First-principles data

According to binary-encounter-Bethe (BEB) theory on Hartree-Fock orbitals with an ωB97M-V threshold, gaseous Ti(OMe)3(SMe) (name: (methanethiolato)trimethoxotitanium) (remark: not checked against measurements; Hartree-Fock's electronic state may differ from DFT's) has a total EI cross section (70 eV) of 22.2 Å², a total EI cross section (100 eV) of 21.9 Å², a total EI cross section (200 eV) of 17.8 Å², a total EI cross section (500 eV) of 10.7 Å² and a total EI cross section (1000 eV) of 6.53 Å².
According to r²SCAN+rVV10//rev-vdW-DF2, the splitting of an adsorbed C$_{2}$H$_{2}$ molecule into 2 CH adspecies on Mo(111) (remark: the same calculation in rev-vdW-DF2 missed its lab check; the saddle has no imaginary mode on a rigid slab) has an activation energy from the adsorbed reactant of 1.08 eV and a transition-state level on the energy profile, with the gas-phase reactant as zero of -2.70 eV.
At the rev-vdW-DF2 level, solid Cu3(C5H7N2)3 (C5H7N2 has SMILES Cc1cc(C)[n-]n1) (crystalline molecular solid, P$\bar{1}$ symmetry, primitive-cell Z = 2) shows a ρ$_{calc}$ of 1.837 g/cm3.
According to HSE06 hybrid DFT, N on O's site in amorphous In-Ga-Zn oxide (In:Ga:Zn = 2:3:1) (mean over 3 sites with 2 In + 2 Ga around the replaced O) (remark: a learned potential made the glass; not checked against measurements, and a related check on crystals missed; a single hole may be bound too weakly) has an E$_{c}$ − ε(0/1-) of 1.26 eV and an acceptor ionization energy (0/1-) of 1.30 eV.